Simulation summary

[r²SCAN] amorphous InGaZnO₄ with a low mass density of 5.24 g cm⁻³, Ga atom (bonded to 4 O; 3.60 Å from the defect) at interstitial H (charge +1; as a hydroxyl; nearest metals Ga at 2.4 Å, Zn at 2.7 Å, Zn at 2.9 Å, Zn at 2.9 Å and Ga at 3.1 Å) (remark: such values missed their lab check; a learned potential made the glass; the sign means little, as η is near 1): gallium-71 quadrupolar coupling C_Q = -10.1 MHz, asymmetry parameter η of the electric field gradient tensor = 0.98